Computed values

[DFT (PBEsol)] monoclinic K4HClBr2 (space group P2/m), (001) plane strained biaxially by +0.75%: low-frequency dielectric constant = 7.3